Computed values

LAK ΔSCF on r2SCAN geometries gives an O atom (neighbours Zn at 2.01 Å (which has 4 O), Zn at 2.04 Å (3 O), Zn at 2.05 Å (4 O), Zn at 2.10 Å (4 O), Zn at 2.44 Å (5 O); 3.21 Å from the defect) at an O vacancy with one H 2.2 Å away (charge -1; as H on metal; the missing O was bonded to 1 In and 3 Zn; the metals nearest to the vacant site are Zn at 1.6 Å, In at 1.9 Å, Zn at 2.1 Å, Zn at 2.2 Å and Zn at 3.2 Å) in amorphous In-Zn-O with In:Zn = 1:3 (remark: not checked against measurements; a learned potential made the glass; the structure isn't a minimum in HSE06; it may ionize in a larger cell; metals trap two of the electrons, and in HSE06 such forms are almost never as stable as charge +1; without the cell's charged background, about 0.2 eV higher per unit of positive charge) an O 1s core-level shift (CLS) from the mean O binding energy in the pristine film of -0.52 eV.